DFT results

* diamond-cubic Ge [Fd-3m], Rh on Ge's site, net spin 0 μB at charge +1 and 1 μB at charge 0: r²SCAN + one-dimensional multiphonon theory with HSE06 coupling (remark: such values missed their lab check badly, and real capture can be far faster) direct nonradiative multiphonon hole capture cross section at T = 300 K, initial charge state 0 1.7e-16 cm²
* wurtzite gallium nitride, Pt_i center, net spin moment: 1 μB for charge +1, 0 μB for charge 0: HSE06 + one-dimensional multiphonon theory (remark: such values missed their lab check badly, and real capture can be far faster) direct nonradiative multiphonon hole capture cross section at T = 300 K, initial charge state 0 8.6e-18 cm², direct nonradiative multiphonon hole capture cross section at T = 150 K, initial charge state 0 6.1e-18 cm², direct nonradiative multiphonon hole capture cross section at T = 450 K, initial charge state 0 1.4e-17 cm², direct multiphonon hole capture coefficient at 300 K for the defect in charge state 0 8.6e-11 cm³/s, Ea(σp) near 300 K, q = 0 before capture 0.02 eV
* monoclinic hafnium oxide, Te_O center, O sublattice position coordinated by 4 Hf atoms, mean separation 2.20 Å, total spin magnetization 1 μB (charge state +5), 0 μB (charge state +4), metastable state of the +5 defect: HISS + one-dimensional multiphonon theory with HSE06 coupling (remark: it has rearranged away from the named sites; one charge is never the lowest (negative U); an unsure charge correction; the host also self-traps holes; the repulsion is overstated; such values missed their lab check badly, and real capture can be far faster) direct nonradiative multiphonon hole capture cross section at T = 300 K, initial charge state +4 3.2e-24 cm²
* IGZO [#10], Co_Ga center, ordered cation arrangement, net magnetization 4 μB (q = 0), 3 μB (q = -1): r²SCAN + one-dimensional multiphonon theory with HSE06 coupling (remark: from an extrapolated curve; other routes probably dominate; such values missed their lab check badly, and real capture can be far faster) direct nonradiative multiphonon hole capture cross section at T = 300 K, initial charge state -1 1.8e-16 cm²
* alpha-quartz silica [#154], N_i center, total spin moment of 0 μB in the -1 charge state and 1 μB in the -2 charge state, with a metastable structure in the -1 charge state: r²SCAN + one-dimensional multiphonon theory with HSE06 coupling (remark: a lower electronic state was found; one charge is never the lowest (negative U); one vibration describes it poorly; from an extrapolated curve; other routes probably dominate; such values missed their lab check badly, and real capture can be far faster) direct nonradiative multiphonon hole capture cross section at T = 300 K, initial charge state -2 2e-24 cm²
* hexagonal lanthanum oxide [#164], Mn_La center, total spin moment of 3 μB in the +1 charge state and 4 μB in the 0 charge state, with a metastable structure in the 0 charge state: r²SCAN + one-dimensional multiphonon theory with HSE06 coupling (remark: one charge is never the lowest (negative U); the host also self-traps holes; from an extrapolated curve; such values missed their lab check badly, and real capture can be far faster) direct nonradiative multiphonon hole capture cross section at T = 300 K, initial charge state 0 1.3e-15 cm²
* 4H-silicon carbide, Au_Si center, at a hexagonal (h) Si lattice site, total spin moment 2 μB in the +1 charge state and 3 μB in the 0 charge state: DD-r²SCAN + one-dimensional multiphonon theory with HSE06 coupling (remark: from an extrapolated curve; such values missed their lab check badly, and real capture can be far faster) direct nonradiative multiphonon hole capture cross section at T = 300 K, initial charge state 0 7.1e-16 cm²
* diamond cubic Si [Fd-3m], interstitial Cl, net spin 0 μB at charge +1 and 1 μB at charge 0: DD-r²SCAN + one-dimensional multiphonon theory with HSE06 coupling (remark: from an extrapolated curve; near or past the s-wave limit, so it only shows fast capture; depends on where the coupling is taken; such values missed their lab check badly, and real capture can be far faster) electron capture cross-section σn at 300 K via direct multiphonon emission, defect charge q = +1 before capture 2e-13 cm²
* beta-Si3N4 [P63/m], interstitial Ti, net spin 2 μB at charge 0 and 1 μB at charge -1, in a metastable form at charge -1: r²SCAN + one-dimensional multiphonon theory with HSE06 coupling (remark: one charge is never the lowest (negative U); such values missed their lab check badly, and real capture can be far faster) electron capture cross-section σn at 300 K via direct multiphonon emission, defect charge q = 0 before capture 4.5e-17 cm²
* monoclinic zirconia [#14], Si_Zr center, total spin moment of 0 μB in the 0 charge state and 1 μB in the -1 charge state, with a metastable structure in the 0 charge state: HSE06 + one-dimensional multiphonon theory (remark: from an extrapolated curve; such values missed their lab check badly, and real capture can be far faster) electron capture cross-section σn at 300 K via direct multiphonon emission, defect charge q = 0 before capture 6.3e-18 cm², electron capture cross-section σn at 150 K via direct multiphonon emission, defect charge q = 0 before capture 3.2e-20 cm², electron capture cross-section σn at 450 K via direct multiphonon emission, defect charge q = 0 before capture 6.1e-17 cm², direct multiphonon rate coefficient for electron capture at T = 300 K into the defect with initial charge q = 0 4.2e-11 cm³/s, thermal activation energy of σn near 300 K, electron capture at q = 0 0.17 eV
* β-gallium oxide [#12], N_O center, O sublattice position coordinated by 4 Ga atoms, mean separation 2.01 Å, total spin magnetization 1 μB (charge state 0), 0 μB (charge state -1), metastable state of the 0 defect: HISS + one-dimensional multiphonon theory with HSE06 coupling (remark: the host also self-traps holes; from an extrapolated curve; near or past the s-wave limit, so it only shows fast capture; such values missed their lab check badly, and real capture can be far faster) direct nonradiative multiphonon hole capture cross section at T = 300 K, initial charge state -1 1.3e-15 cm²
* wurtzite zinc oxide [#186], V_O center, net spin moment: 0 μB for charge +2, 1 μB for charge +1: r²SCAN + one-dimensional multiphonon theory with HSE06 coupling (remark: one charge is never the lowest (negative U); from an extrapolated curve; near or past the s-wave limit, so it only shows fast capture; such values missed their lab check badly, and real capture can be far faster) electron capture cross-section σn at 300 K via direct multiphonon emission, defect charge q = +2 before capture 2e-13 cm²
* disilicon dinitride oxide [#36], Sn_Si center, net spin moment: 0 μB for charge 0, 1 μB for charge -1: r²SCAN + one-dimensional multiphonon theory with HSE06 coupling (remark: one charge is never the lowest (negative U); near or past the s-wave limit, so it only shows fast capture; such values missed their lab check badly, and real capture can be far faster) electron capture cross-section σn at 300 K via direct multiphonon emission, defect charge q = 0 before capture 1.6e-13 cm²
* corundum (alumina), Ru_Al center, total spin moment of 1 μB in the -2 charge state and 2 μB in the -3 charge state, with a metastable structure in the -2 charge state: HSE06 + one-dimensional multiphonon theory (remark: one charge is never the lowest (negative U); the carrier changes its orbital on the way; other routes probably dominate; such values missed their lab check badly, and real capture can be far faster) electron capture cross-section σn at 300 K via direct multiphonon emission, defect charge q = -2 before capture 2.2e-24 cm², electron capture cross-section σn at 450 K via direct multiphonon emission, defect charge q = -2 before capture 2.7e-23 cm², direct multiphonon rate coefficient for electron capture at T = 300 K into the defect with initial charge q = -2 4.1e-17 cm³/s, thermal activation energy of σn near 300 K, electron capture at q = -2 0.18 eV
* bixbyite indium oxide [#206], vanadium substitutional on In, In site with O coordination number 6 and average bond distance 2.19 Å, supercell moment 0 μB for charge +2, 1 μB for charge +1: r²SCAN + one-dimensional multiphonon theory with HSE06 coupling (remark: other routes probably dominate; such values missed their lab check badly, and real capture can be far faster) electron capture cross-section σn at 300 K via direct multiphonon emission, defect charge q = +2 before capture 4.8e-18 cm²